With hybrid DFT (HSE06), we obtain for rhombohedral S3 Se1 Sn2 (R-3m, #166) (biaxially strained by +2.4% in the (0001) plane, cell otherwise fixed) a computed band gap Eg of 1.58 eV.

Calculations on tetragonal Al1 Ni4 (I4/m, #87) with hybrid DFT (HSE06) yield a computed band gap Eg of 0.00 eV.

With DFT (LDA), we obtain for In5NP4 (R3m) (+1.5% uniaxial strain along [0001]) a computed band gap Eg of 0.00 eV.

Calculations on Lu2Ga (I4/mmm) with AM05 yield a computed band gap Eg of 0.00 eV.

Calculations on orthorhombic C3 Hf1 Ti2 (Immm, #71) with HISS yield a computed band gap Eg of 0.00 eV.

With DD-RSH-CAM, we obtain for triclinic In2 P2 S2 Se1 Te5 (P1, #1) (ε_[010] = +0.5%, uniaxial) a computed band gap Eg of 1.54 eV.

With hybrid DFT (HSE06), we obtain for orthorhombic F4 La1 Lu3 Se4 (Imm2, #44) a computed band gap Eg of 2.80 eV.

Calculations on CaF2 (Fm-3m) with DD-RSH-CAM yield a computed band gap Eg of 13.25 eV. In experiments on it, the band gap is 12.0 eV (approximate value).

With r²SCAN0, we obtain for monoclinic Ga1 In3 S1 Se3 (Cm, #8) a computed band gap Eg of 2.20 eV.

With DFT (PBEsol), we obtain for rhombohedral Cl6 Mg1 Sn1 (R-3, #148) a computed band gap Eg of 2.27 eV.

With r²SCAN+SOC, we obtain for beta-bismuth tetratitanate (ε_[010] = +1%, uniaxial) a computed band gap Eg of 2.52 eV. In the lab, unstrained Bi2Ti4O11 (monoclinic, C2/c) shows an optical gap of 3.24 eV (powder, UV-Vis diffuse reflectance).

With GW (G0W0@r²SCAN), we obtain for CuAlSTe (Cc) (+1% biaxial strain in the (001) plane) a computed band gap Eg of 2.15 eV.

With optB88-vdW, we obtain for Cd3HgS2Te2 (P3m1) a computed band gap Eg of 0.00 eV.

Calculations on Sn2GeSi (P-4m2) (at 4 GPa) with TASK yield a computed band gap Eg of 0.73 eV.

Calculations on Mg3NiO4 (Pm-3m) (-3% uniaxial strain along [110]) with DD-RSH-CAM yield a computed band gap Eg of 6.36 eV.

With r²SCAN+SOC, we obtain for BaCaIrGa (R3m) a computed band gap Eg of 0.00 eV.